rev-vdW-DF2 predicts that the band of the torsion of OH bonded to Si (mixed with the C-C stretch of CH3 bonded to C; the higher in wavenumber of 2 such; one mode per cell) at the reacting site after the step O-H* + Hf(NEtMe)4 → O-Hf(NEtMe)3* + HNEtMe on amorphous SiO2 with a surface OH density of 4.1 nm⁻² (slab model with a cell area of 1.5 nm²) (remark: not checked against measurements; one small patch, and a learned potential made the glass; the product may have lower forms) has an infrared intensity per cell for polarization perpendicular to the surface of 7.5 km/mol.

DFT (r2SCAN) predicts that gold on the gallium site (Au_Ga) in InGaZnO4 in P2/m (cation-ordered cell, M = 0 μB at charge 0, M = 1 μB at charge -1) has a ΔQ (0/-1) of 5.62 amu^½ Å and a largest atomic displacement between the 0 and -1 charge states of 0.32 angstrom.